DFT results

Crystal; Symmetry; Case; Method; Remark; Result
clean RuO₂(110) surface; -; 1.18 nm² cell; RPBE//r²SCAN+rVV10; its electronic state is in doubt; work function 5.35 eV
SiF/RuSi(110), CsCl-type, Ru/Si-terminated surface; -; 0.97 nm² cell; rev-vdW-DF2; -; "work function (1.0 per nm²) 5.23 eV; mean Bader charge per adsorbate (1.0 per nm²) 0.46 e; work function (4.1 per nm²) 5.34 eV; mean Bader charge per adsorbate (4.1 per nm²) 0.48 e; work function (8.2 per nm²) 6.47 eV; mean Bader charge per adsorbate (8.2 per nm²) 0.20 e"
an adlayer of NO on Co/Si-terminated CoSi(100); -; 1.17 nm² cell; rev-vdW-DF2; -; "work function (0.9 per nm²) 4.81 eV; mean Bader charge per adsorbate (0.9 per nm²) -0.29 e; work function (3.4 per nm²) 4.81 eV; mean Bader charge per adsorbate (3.4 per nm²) -0.29 e; work function (5.1 per nm²) 4.72 eV; mean Bader charge per adsorbate (5.1 per nm²) -0.29 e"
titanium mononitride (TiN); Fm-3m; freestanding 1.91-nm-thick (100)-oriented thin film, 9 atomic layers; RPBE on rescaled r²SCAN geometries; this method missed its lab check on elements' work functions; work function 2.78 eV
Nb on Pd(100) in pseudomorphic registry; -; 1 monolayer; r²SCAN+rVV10; the slab's magnetism may be an artefact; "work function 4.84 eV; shortest distance from the first layer to substrate Pd 2.78 Å; Bader charge per atom of the first layer 0.48 e; magnitude of the top layer's Hirshfeld spin moment per atom 0.15 μB; top layer's d-band centre relative to the Fermi level 0.60 eV"
metallic rhodium (Rh); Fm-3m; freestanding 1.21-nm-thick (110)-oriented thin film, 9 atomic layers; PBEsol on rescaled r²SCAN geometries; this method missed its lab check on elements' work functions; work function 4.64 eV
clean Al(110) surface after uptake of 1.1 N atoms/nm²; -; 0.90 nm² cell; RPBE//r²SCAN+rVV10; r2SCAN+rVV10 missed its lab check on level shifts; "work function 3.99 eV; change in work function from the unmodified surface -0.04 eV"
clean Ru(0001) surface after uptake of 5.3 Br atoms/nm²; -; 0.76 nm² cell; RPBE//r²SCAN+rVV10; r2SCAN+rVV10 missed its lab check on level shifts; "work function 4.35 eV; change in work function from the unmodified surface -0.45 eV"
initially bare NiAl(110), after adsorbing 13.0 S per nm²; -; 0.92 nm² cell; RPBE//r²SCAN+rVV10; "a rebuilt layer, which a real surface needn't reach; r2SCAN+rVV10 missed its lab check on level shifts"; "work function 5.18 eV; change in work function from the unmodified surface 0.56 eV"
platinum monosilicide (PtSi); Pnma; isolated [001] nanowire with a diameter of 0.76 nm, made, 18 atoms per repeat, as Pt9Si9; DFT (r2SCAN); "this method missed its lab check on elements' work functions; partly reconstructed from the ideal cut; counted from a Fermi level inside its gap"; work function 4.69 eV
one Ca atom on a suspended graphene membrane with a four-atom pore made by removing one C and the three atoms bonded to it; -; where it lands, in a periodic sheet of 68 atoms; r²SCAN+rVV10; -; work function (on the atom's side) 3.43 eV
CH₃O on Ir(211); -; 1.09 nm² cell; rev-vdW-DF2; -; "work function (5.5 per nm²) 3.83 eV; mean Bader charge per adsorbate (5.5 per nm²) -0.42 e; work function (7.3 per nm²) 3.82 eV; mean Bader charge per adsorbate (7.3 per nm²) -0.42 e; work function (8.2 per nm²) 3.82 eV; mean Bader charge per adsorbate (8.2 per nm²) -0.42 e"
an adlayer of NH on Si-terminated tetragonal MoSi2(112); -; 1.24 nm² cell; rev-vdW-DF2; the surface itself rearranges; "work function (16.9 per nm²) 4.18 eV; mean Bader charge per adsorbate (16.9 per nm²) -1.44 e"
cobalt metal (Co); P6₃/mmc; freestanding 0.99-nm-thick (0001)-oriented thin film, 5 atomic layers; DFT (PBEsol); this method missed its lab check on elements' work functions; work function 5.09 eV
an adlayer of N(CH3)2 on Si-terminated Mo5Si3(110); -; 1.01 nm² cell; rev-vdW-DF2; a forced packing, past saturation; "work function (7.0 per nm²) 3.21 eV; mean Bader charge per adsorbate (7.0 per nm²) -0.62 e"
molybdenum (Mo); Im-3m; isolated [111] nanowire with a diameter of 1.64 nm, made, 37 atoms per repeat; PBEsol on rescaled r²SCAN geometries; this method missed its lab check on elements' work functions; work function 4.45 eV
elemental silver (Ag); Fm-3m; isolated [111] nanowire with a diameter of 0.56 nm, made, 10 atoms per repeat; DFT (r2SCAN); "this method missed its lab check on elements' work functions; partly reconstructed from the ideal cut; may not be converged in k-points"; work function 4.15 eV
initially bare Cu(111), after adsorbing 13.7 Cl per nm²; -; 0.66 nm² cell; RPBE//r²SCAN+rVV10; "a rebuilt layer, which a real surface needn't reach; r2SCAN+rVV10 missed its lab check on level shifts"; "work function 5.84 eV; change in work function from the unmodified surface 1.18 eV"
pseudomorphic Nb on Fe(100); -; 2 monolayers; r²SCAN+rVV10; -; "work function 4.66 eV; shortest distance from the first layer to substrate Fe 2.72 Å; Bader charge per atom of the first layer 0.43 e; magnitude of the top layer's Hirshfeld spin moment per atom 0.15 μB; top layer's d-band centre relative to the Fermi level 0.84 eV"
isolated Pb atom on unsupported graphene with a carbon divacancy; -; where it lands, in a periodic sheet of 70 atoms; r²SCAN+rVV10; -; work function (on the atom's side) 3.65 eV
Al on Rh(100) in pseudomorphic registry; -; 1 monolayer; r²SCAN+rVV10; -; "work function 4.63 eV; shortest distance from the first layer to substrate Rh 2.52 Å; Bader charge per atom of the first layer 1.47 e; magnitude of the top layer's Hirshfeld spin moment per atom 0.00 μB"
Si adatom layer on NiSi(111) terminated by both Ni and Si atoms; -; 1.16 nm² cell; rev-vdW-DF2; lies above a mixture of thinner and denser layers in rev-vdW-DF2; "work function (3.5 per nm²) 4.88 eV; mean Bader charge per adsorbate (3.5 per nm²) 0.10 e; work function (5.2 per nm²) 4.86 eV; mean Bader charge per adsorbate (5.2 per nm²) 0.12 e; work function (7.8 per nm²) 4.68 eV; mean Bader charge per adsorbate (7.8 per nm²) 0.05 e"
CH₃ adlayer on Si-terminated MnP-type RhSi(011) (b < a < c); -; 1.58 nm² cell; rev-vdW-DF2; -; "work function (0.6 per nm²) 4.78 eV; mean Bader charge per adsorbate (0.6 per nm²) -0.64 e; work function (2.5 per nm²) 4.64 eV; mean Bader charge per adsorbate (2.5 per nm²) -0.64 e; work function (3.8 per nm²) 4.54 eV; mean Bader charge per adsorbate (3.8 per nm²) -0.64 e"
Ti₅Si₃(0001) slab with Si/Ti termination and a NH adsorbate layer; -; 1.44 nm² cell; rev-vdW-DF2; "the surface itself rearranges; the program warned about an electronic state"; "work function (12.5 per nm²) 2.80 eV; mean Bader charge per adsorbate (12.5 per nm²) -1.32 e; work function (14.6 per nm²) 2.72 eV; mean Bader charge per adsorbate (14.6 per nm²) -1.35 e"